Within DFT-r2SCAN, the point defect Ir_Si in silicon carbodiimide nitride [Aea2] is found to have a distance from the Ir atom to its nearest neighbour, N (charge +2) of 1.85 Å, a displacement of the Ir atom from the lattice site (charge +2) of 0.23 Å, a distance from the Ir atom to its nearest neighbour, N (charge +1) of 1.86 Å, a displacement of the Ir atom from the lattice site (charge +1) of 0.28 Å, a distance from the Ir atom to its nearest neighbour, N (charge 0) of 1.93 Å and a displacement of the Ir atom from the lattice site (charge 0) of 0.39 Å.